DFT results

MACE-MPA-0 (machine-learned potential) gives mercury replacing gold (Hg_Au) (12-fold site) in Cu2Au7 [No. 189] (on 1 of 21 sublattice sites) a substitution energy of 0.29 eV.